First-principles data

We ran DFT (r2SCAN) on Sc₃Hf₂Zr (P2₁/m) and found that its ΔE_f is 0.02 eV per atom. We ran r2SCAN+rVV10 on Ba2CdP2 (Cmc21) and found that its ΔE_f is -1.09 eV per atom. We ran r2SCAN+rVV10 on CsTlPaBr₆ (P3̄1c) and found that its ΔE_f is -1.61 eV per atom. We ran r2SCAN+rVV10 on Sr₄YTe₅ (I4/m) and found that its ΔE_f is -1.91 eV per atom. When CaAg₂SbS₄ (I4̄m2) is calculated with DFT (r2SCAN), the ΔE_f is -0.71 eV per atom. When Ho₃Cu₄Ge₄ (Immm) is calculated with DFT (r2SCAN), the ΔE_f is -0.70 eV per atom. We ran DFT (r2SCAN) on CsV₅Se₈ (C2/m) and found that its ΔE_f is -1.08 eV per atom. When Li₆BeO₄ (P6₃mc) is calculated with DFT (r2SCAN), the ΔE_f is -2.15 eV per atom. When SnGe₄Se₅ (C2/m) is calculated with DFT (r2SCAN), the ΔE_f is -0.18 eV per atom. When PbRhIO₆ (P312) is calculated with DFT (r2SCAN), the ΔE_f is -0.77 eV per atom. We ran DFT (r2SCAN) on La₄RuCd (F4̄3m) and found that its ΔE_f is -0.33 eV per atom. When Pa3Ni4Si4 (Immm) is calculated with DFT (r2SCAN), the ΔE_f is -0.76 eV per atom. When PtSeO₃ (C2/m) is calculated with r2SCAN+rVV10, the ΔE_f is -0.61 eV per atom. We ran DFT (r2SCAN) on LaFe4Al (Cmmm) and found that its ΔE_f is -0.04 eV per atom. We ran r2SCAN+rVV10 on InIrSe₃ (C2/m) and found that its ΔE_f is -0.47 eV per atom. We ran r2SCAN+U on Li2Ni(CO3)2 (P21/c) and found that its ΔE_f is -1.77 eV per atom.